{"compound": "monoclinic SiGe₅O₁₂", "space_group": "Cm", "system": "at a pressure of 1.5 GPa", "method": "hybrid DFT (HSE06)", "calculated smallest direct gap [eV]": 5.654}
{"compound": "monoclinic Ge₂S₅", "space_group": "C2/m", "method": "PET-OMat-S (machine-learned potential)", "enthalpy of formation [eV/atom]": 0.03}